crystal & system & theory & remark & ¹⁷O quadrupolar coupling constant C_Q [MHz] \\
\hline
a-InGaZnO$_4$ cooled at a rate of 3 × 10¹² K/s & O atom (bonded to 2 In, 1 Ga and 1 Zn at 1.85 to 2.46 Å), defect-free, melt-quenched sample 8 & LAK on r²SCAN geometries & such values missed their lab check; a learned potential made the glass & 4.23 \\